Formula & Method & Nearest-neighbour distance to W at the saddle point for the most facile hop [angstrom] & Elevation above the unadsorbed surface's outermost atom at the activated state of the easiest hop [angstrom] & Bader partial charge at the lowest-barrier hop's transition state [e] & Unsigned Hirshfeld spin moment of the adatom in the transition state for the easiest hop [μ_B] \\
\hline
a single Si adatom on bare WC(0001), ending in W & r2SCAN+rVV10 & 2.44 & 1.98 & -0.35 & 0.21 \\